Calculated properties

| Crystal | Space group | Case | Method | Calculated energy gap [eV] | experiment |
|---|---|---|---|---|---|
| HfZr2TiO8 | I-4 | - | r²SCAN | 3.81 | - |
| tetragonal SrPbTi2O6 | P4/mmm | -1% biaxial strain in the (001) plane | HSE03 | 2.93 | Pb0.5Sr0.5TiO3 (alloy): optical gap = 3.55 eV (film) |